When VRh2Be(111) [Fm-3m, no. 225] is calculated with r²SCAN, the surface energy is 2.38 J m⁻².

When titanium dioxide [P3_221, no. 154] is calculated with r²SCAN, the E_form is -3.19 eV atom⁻¹. In experiments on TiO2 (phase not stated), the formation enthalpy is -218 kcal/mol (291 K, crystalline).

When Sb(N3)3 [P-1] is calculated with r²SCAN+rVV10, the mass density is 2.92 g/cm3, the formation energy ΔE_cp relative to the most competing phases is 606 meV/atom and the cohesive energy is 4.02 eV atom⁻¹.

We ran vdW-DF3-opt2 on AsTeS2 [P1, no. 1] and found that its E_form is -0.03 eV atom⁻¹.

When ScNi3Ga2 [P-3m1, no. 164] is calculated with r²SCAN, the mean atomic volume is 13.5 Å^3/atom.

We ran r²SCAN on Sr7CuTi6Ir2O24 [Cm, no. 8] and found that its shear modulus μ is 89 GPa and its Young's modulus E is 226 GPa.

We ran r²SCAN on CoPt3Si8 [Pm-3m, no. 221] and found that its mean atomic volume is 15.0 Å^3/atom.

We ran r²SCAN on RbVN2 [I-42d, no. 122] and found that its mean atomic volume is 17.1 Å^3/atom.

When Rb2InGe4As7 [Cm, no. 8] is calculated with r²SCAN, the mean atomic volume is 28.8 Å^3/atom.

We ran r²SCAN on Ba6RhAu3 [P2_1/c, no. 14] and found that its E_form is -0.55 eV atom⁻¹.

We ran r²SCAN on Hg6Tl2Te [C2/c, no. 15] and found that its net magnetic moment μ is 0.00 μB per atom.

We ran HSE on Sr3HgGa8(SeO3)16 [P1, no. 1] and found that its mean atomic volume is 13.9 Å^3/atom.

When RhBe16Sn7Ge8As32 [P2, no. 3] is calculated with HSEsol, the computed VBM–CBM gap is 0.00 eV.

We ran r²SCAN on Y2Cu7 [R-3m, no. 166] and found that its spin polarization of the current (negative for minority spin) is 0.00 %, its smallest unscreened plasma frequency for any polarisation direction is 3.48 eV, its free-carrier plasma frequency along the direction where it is highest is 4.51 eV, its resistivity–mean free path product is 13.7 10⁻¹⁶ Ω m², its ρλ along the best axis is 11.2 10⁻¹⁶ Ω m² and its highest ρλ among the transport axes is 15.4 10⁻¹⁶ Ω m².

We ran RPBE on RhPd2(105) [I4/mmm, no. 139] and found that its surface energy is 1.38 J m⁻².

When Zr4Ga3Ge(001) [Imm2, no. 44] (slab: large) is calculated with r²SCAN, the H adsorption energy (r2SCAN) is -0.54 eV, the N adsorption energy (r2SCAN) is -1.55 eV and the difference in adsorption energies (H minus N) at the r²SCAN level is 1.01 eV.

When ordered SnTe0.25Se0.75 [Pmn2_1, no. 31] is calculated with r²SCAN+rVV10, the computed VBM–CBM gap is 0.36 eV.

When KY4Cu3W8O32 [C2, no. 5] is calculated with HSE, the computed energy gap including spin-orbit interaction is 2.53 eV, the mass density is 6.93 g/cm3 and the formation energy ΔE_cp relative to the most competing phases is 59 meV/atom.

We ran r²SCAN+U on interstitial Cl in Ba5Co4MnO14 [P21] and found that its Cl binding energy (one added atom) is -0.84 eV, its lattice volume expansion due to a single chlorine interstitial is 17.1 Å^3 and its M_tot(host cell + one Cl atom) − M_tot(host cell) is -1 μB.

We ran r²SCAN+rVV10 on Ti3NbTl2C2 [P3m1, no. 156] and found that its mean atomic volume is 15.3 Å^3/atom.

When Sc16Ge7BSe32(100) [P-43m, no. 215] is calculated with r²SCAN, the surface energy is 0.31 J m⁻².

When Y3HfSb5 [P6_3/mcm, no. 193] is calculated with r²SCAN+rVV10, the E_form is -1.02 eV atom⁻¹.

When GdCuSi2 [Cmcm] is calculated with r²SCAN, the shear modulus μ is 72 GPa and the Young's modulus E is 177 GPa.

We ran r²SCAN on BaGaF5 [P212121] and found that its mass density is 5.14 g/cm3, its formation energy ΔE_cp relative to the most competing phases is -77 meV/atom and its cohesive energy is 4.82 eV atom⁻¹.